DFT results

[r²SCAN] trigonal AlGa4ScAs6 (P3m1), using the ScGa4AlP6 cell parameters: average nearest-neighbor distance = 2.381 angstrom, average distance from the As site to its 4 nearest neighbors = 2.399 angstrom
[GGA-PBEsol] orthorhombic PbNa2I4 (Cmmm): minimum optical phonon frequency ω_min at the Γ point (imaginary modes negative) = 30.14 cm^-1, orientationally averaged electronic relative permittivity εr,∞ = 4.425, long-wavelength refractive index n∞ averaged over polarisation directions = 2.103
[HSE] tetragonal AlNiCaSi2 (I-4m2), using the CaPdAlSi2 cell parameters: density of states within about 0.2 eV of the Fermi energy = 0.201 states/eV per atom
[WC] tetragonal SrGeSSe (P4/mmm): enthalpy of formation = -1.07 eV atom⁻¹